Simulation summary

When V(Ba)⁰ in BaSrCoWO₆ [#216] (40-atom host supercell) is calculated with r²SCAN (remark: not the ground state), the total spin magnetic moment of the cell is 14 μB and the maximum local spin moment is 2.899 μB.

When the (001) surface of Hf4NbN4 [I4/m] (4.5 Å film) is calculated with HSE06, the theoretical band gap is 0.00 eV.

When the YScAl₂N₄ (112̄0) surface [#160] (4.7 Å slab) is calculated with r2SCAN+SOC, the theoretical band gap is 1.51 eV.

When V(Y)⁰ in YHfPt₆ [#123] (32-atom host supercell, chemical potentials taken from the elemental phases) is calculated with HSE06 (remark: doubtful: it includes the strain energy of another functional's geometry), the E_form is 6.21 eV.

When Sn substituting for Rh in a sheet of RhSbS3 (1 in 8) is calculated with HSE06 (remark: doubtful: it includes the strain energy of another functional's geometry), the substitution energy E_sub is 1.46 eV.

We ran PBEsol on a neutral Si-on-Nb antisite in TiSiNbGe3 [C2] (36-atom cell) and found that its average DOS within approximately ±0.4 eV of the Fermi level is 0.378 states/eV per atom.

We ran HSE06 on the Zn₆S₅Te (100) surface [#5] (17.4 Å slab) and found that its electron affinity χ is 3.41 eV.

When a neutral In vacancy in Mg2NbIn [P4/mmm] (32-atom cell, from the pure elements) is calculated with AM05 (remark: doubtful: it includes the strain energy of another functional's geometry), the E_form is 2.75 eV.

When HfCrSi [#62] is calculated with HSE06 (remark: doubtful: it includes the strain energy of another functional's geometry), the enthalpy of formation is -0.32 eV/atom.

When As(N) (site 5 of 5) in Ga₇AlN₅P₃ [#156] (site fraction 1/15) is calculated with SevenNet-l3i5 (machine-learned potential), the substitution energy E_sub is 2.02 eV.

We ran r2SCAN+D3(BJ) on Rh(Zn) in stannite Cu₂ZnSnS₄ (site fraction 1/4) (remark: doubtful: the run may have ended in a false, metastable or unconverged electronic or spin state) and found that its total spin magnetic moment of the cell is 0.185 μB and its maximum local spin moment is 0.111 μB.

We ran r2SCAN+rVV10+SOC on Ta3Al2C [P4132] (remark: doubtful: it includes the strain energy of another functional's geometry) and found that its enthalpy of formation is -0.55 eV/atom.

We ran PBEsol on Se(O) (site 1 of 5) in beta-MgMoO₄ [#12] (site fraction 1/32) (remark: doubtful: the cell isn't fully relaxed) and found that its substitution energy E_sub is 5.11 eV.

When TiVO₄ [#119] is calculated with PBEsol, the average DOS within approximately ±0.4 eV of the Fermi level is 0.464 states/eV per atom, the spin polarization near E_F is 83.07 %, the maximum local spin moment is 0.908 μB and the formation energy referenced to the I41/amd phases of TiO₂ and VO₂ is 23.39 meV atom⁻¹.

When Au(Ni) in Pt₂NiZn [#123] (site fraction 1/8) is calculated with PBEsol, the average DOS within approximately ±0.4 eV of the Fermi level is 0.914 states/eV per atom, the spin polarization near E_F is -11.85 %, the total spin magnetic moment of the cell is 4.477 μB and the maximum local spin moment is 0.470 μB.

When YSc₂Zn [#99] is calculated with r2SCAN+SOC, the average DOS within approximately ±0.4 eV of the Fermi level is 1.283 states/eV per atom.